crystal  system  method  remark  result
Pca2₁ Hf0.5Zr0.5O2 with 12.5% Sc on cation sites, compensated by vacancies on 3.12% of O sites  in-plane lattice fixed to the polar phase's (001) plane at 0% biaxial strain, most stable orientation of this phase, one Hf14Zr14Sc4O62 special quasirandom structure  DFT (PBEsol)  not checked against measurements  energy above the polar Pca2_1 film 0.0 meV per formula unit
amorphous SiO2 with 1.4 free OH per nm²  top Si atom (originally bonded to 4 O) carrying 2 OiPr (the surface has 2 H on its O atoms), lateral cell area of 1.45 nm²  r²SCAN+rVV10  a state may be metastable; another Si also takes a fifth neighbour, which the equation doesn't show; one patch of a glass that a learned potential made; the site is in a strained three-membered ring; the surface is metastable, as it has a lower form  Bader charge of the Si atom 3.34 e; total ligand charge by Bader partitioning -1.63 e; outward displacement Δz of the silicon atom 0.97 Å; shortest Si–surface bond length 1.63 Å; no. of Si-surface bonds left 1
H2O2* dissociation to 2 OH* on the Ir(111) surface covered with 2.9 CH2CHCH2 per nm²  simulation cell of 1.03 nm² in the surface plane  rev-vdW-DF2  -  TS bond distance of the cleaving O–O bond 1.63 Å; ν‡ (magnitude of the imaginary frequency, fixed slab) 319 cm⁻¹; net QTAIM charge on the adsorbate in the transition state -0.18 e; ZPVE correction to the forward barrier height -0.04 eV
reaction O2* → 2 O* on Ru(10-15) precovered with 0.6 cymene per nm²  1.69 nm² cell, cymene: p-cymene  harmonic transition-state theory on r²SCAN+rVV10//rev-vdW-DF2  the same calculation in rev-vdW-DF2 missed its lab check on clean surfaces' barriers; the search may have missed a lower arrangement of the layer  log10 of the site-normalized backward rate constant in s⁻¹ at unit coverages, 300 °C -20.5